Computed values

- Sr2AgGaN (space group P21/m): r²SCAN average interband contribution to Im(ε) in the 800–2500 nm range 16
- Sc2Rh2Zn (space group C2/c): r²SCAN average interband contribution to Im(ε) in the 800–2500 nm range 33
- AuZnSn₂ (space group R3m, No. 160): r²SCAN average interband contribution to Im(ε) in the 800–2500 nm range 35
- Ti₃NbAl₂C₂ (space group P3m1, No. 156): r²SCAN average interband contribution to Im(ε) in the 800–2500 nm range 29
- LaY₂ScAs₄ (space group P2/m, No. 10): r2SCAN+rVV10 average interband contribution to Im(ε) in the 800–2500 nm range 8.4
- Y₂VRu₃ (space group P6₃/mmc, No. 194): r²SCAN average interband contribution to Im(ε) in the 800–2500 nm range 62
- Hf₂NiPt₅ (space group Pbam, No. 55): r²SCAN average interband contribution to Im(ε) in the 800–2500 nm range 11
- ZrRh₃Ga₂ (space group P-3m1, No. 164): r²SCAN average interband contribution to Im(ε) in the 800–2500 nm range 23
- Ca2Ga7Ge (space group P-4m2): r²SCAN average interband contribution to Im(ε) in the 800–2500 nm range 25
- Ti₆C₂N (space group P4₂/mnm, No. 136): r²SCAN average interband contribution to Im(ε) in the 800–2500 nm range 21
- Mg2NiRuSb2 (space group Ibam): r²SCAN average interband contribution to Im(ε) in the 800–2500 nm range 20
- ScIr₂Si (space group Cmcm, No. 63): r²SCAN average interband contribution to Im(ε) in the 800–2500 nm range 40